Simulation summary

Within PBEsol, wurtzite GaN:Sc with 25% cation substitution and Sc columns running along the c axis (stress-free, Ga36Sc12N48 cell, uniform polarization reversal through the layered hexagonal structure) (remark: not checked against measurements) is found to have a ferroelectric switching barrier of 257.4 meV per formula unit and an energy difference between the reversed and initial states at fixed dopant positions of -0.1 meV per formula unit.
Within r2SCAN+rVV10//rev-vdW-DF2, the reaction SiBr2CH3* → SiBrCH3* + Br* on Si-terminated NbSi2(10-12) (remark: the same calculation in rev-vdW-DF2 missed its lab check; no saddle, as the path falls straight to the products) is found to have an E$_{a}$ along the proposed path (from the adsorbed reactant) of 0.09 eV.
Within rev-vdW-DF2, the reaction Ir(EtCp)(chd)(g) + 69/4 O2(g) → Ir(s) + 13 CO2(g) + 17/2 H2O(g) (chd: 1,3-cyclohexadiene) (remark: this method missed its lab check, putting depositions too far uphill) is found to have an electronic energy of reaction of -72.08 eV, a Gibbs free energy of reaction at 200 °C and 1 bar partial pressure of each gas of -73.65 eV, a Gibbs free energy of reaction at 300 °C and 1 bar partial pressure of each gas of -74.07 eV and a Gibbs free energy of reaction at 400 °C and 1 bar partial pressure of each gas of -74.49 eV.
the reactant complex (RC) for the ligand-exchange reaction WOF$_{4}$ + Zn(C$_{2}$H$_{5}$)$_{2}$ → WO(C$_{2}$H$_{5}$)F$_{3}$ + Zn(C$_{2}$H$_{5}$)F in the gas phase (singlet) was studied in ωB97X-D3(BJ), where its d(W–F) for the bond broken by the reaction equals 1.89 Å, its Mayer bond index of the W-F bond that the reaction cleaves equals 0.87, its d(Zn–C) for the bond broken by the reaction equals 2.00 Å, its Mayer bond index of the Zn-C bond that the reaction cleaves equals 0.78, its r(W–C) for the bond made in the reaction equals 2.75 Å and its Mayer bond order for the tungsten–carbon bond established in the course of the reaction equals 0.22.
D022 NbPd3 (I4/mmm) (r2SCAN structure) was studied in LAK, where its G/A (ballistic) across (001) equals 0.440 ×10¹⁵ S/m², its G/A (ballistic) across (100) equals 0.599 ×10¹⁵ S/m², its G/A (ballistic) across (110) equals 0.644 ×10¹⁵ S/m², its G/A (ballistic) across (101) equals 0.570 ×10¹⁵ S/m² and its G/A (ballistic) across (111) equals 0.623 ×10¹⁵ S/m².
the first transition state in the aqueous oxidation of the Si-Ge bond of SiF3-GeH3 (a cluster model of SiGe) by H2O2 (3 further explicit waters, etchant at 1 mol/L, multistep oxidation; at this point: Si-O forms and H transfer) was studied in ωB97M-V/SMD//B3LYP-D4, where its Si-Ge Wiberg bond order (bond to the leaving group) equals 0.90, its q$_{IAO}$(central Si) equals 1.67 e, its IAO partial charge of the leaving germanium atom equals 0.15 e and its Wiberg index for the partially formed Si-O bond equals 0.36.
Within ωB97M-V//ωB97X-D3(BJ), the gas-phase dissociative ionization e⁻ + AlMe2(nPr) → AlMe(nPr)⁺ + CH3 + 2 e⁻ (remark: not checked against measurements) is found to have a thermodynamic threshold (T = 0 K) of 9.37 eV.
Within B2GP-PLYP-D3(BJ)//ωB97X-D3(BJ), the gas-phase dissociation Ir(EtCp) → Ir + EtCp (remark: not checked against measurements; includes a large, rough spin-orbit shift) is found to have a dissociation energy at 0 K of 3.15 eV.
An In atom (neighbours O at 2.07, 2.07, 2.07, 2.18 and 2.25 Å; nearest metal Ga at 2.96 Å; 6.23 Å from the defect) at an O vacancy holding one H (charge 0; as H on metal; the missing O was bonded to 2 In and 2 Zn; nearest metals Zn at 1.7 Å, Zn at 1.7 Å, In at 2.7 Å, Ga at 3.0 Å and In at 3.2 Å) in non-crystalline InGaZnO$_{4}$ formed by cooling at 270 kelvin per picosecond was studied in r2SCAN (remark: not checked against measurements; a learned potential made the glass; the structure isn't a minimum in HSE06; it may ionize in a larger cell; this method's Ga and In couplings were 30 to 70% too small in two measured radicals; the isotropic part lacks core polarization; this form is never the stable one in HSE06), where its ¹¹⁵In hyperfine tensor average (A$_{xx}$ + A$_{yy}$ + A$_{zz}$)/3 equals 88.4 MHz, its ¹¹⁵In hyperfine interaction along the principal axis of weakest coupling equals 86.1 MHz, its principal hyperfine parameter A$_{ii}$ of ¹¹⁵In (second largest in magnitude) equals 86.6 MHz and its ¹¹⁵In HFCC (largest-magnitude principal component) equals 92.6 MHz.
Within transition-state theory on r2SCAN+rVV10, MoF6 adsorbed on a full inhibitor layer of butylphosphonic acid (bound by BuPO3H2 + OH* → PC4H10O3* + H2O; 3.4 per nm²) on amorphous SiO$_{2}$ with 4.1 OH/nm² (1.45 nm² cell, gas at 10 Pa) (remark: not checked against measurements; one patch of a glass that a learned potential made; the slab has a lower form; with estimated vibrations) is found to have a log10 of the equilibrium site occupancy (fraction of sites) by the intact molecule at 400 °C, neglecting reactions of -6.1.
Within HSE06 (partly with r2SCAN force constants) + T-matrix and Boltzmann transport, a Si atom occupying a Ga lattice site in β-Ga$_{2}$O$_{3}$ (#12) (tetrahedral Ga site, charge +1, no free-carrier scattering, 1e20 defects/cm³, averaged over directions) (remark: the same calculation in r2SCAN missed its lab check on dopants that give free carriers; the defect's scattering is probably a little low) is found to have a κ$_{L}$ (300 K, defect IFC perturbation only) of 14.7 W/m·K.
Within PBEsol, the band of the Si-H stretch of SiH bonded to three Si (2 modes per cell) at the reacting site after the step SiH2Cl2(g) → SiH2Cl* + Cl* (at two bonded surface atoms (bare Ge and bare Ge)) on Si(110) covered with hydrogen except at the reacting site (1.3 nm² cell) (remark: not checked against measurements; the product may have lower forms; rough, from few k-points) is found to have an IR intensity per cell summed over both in-plane directions of 35 km/mol.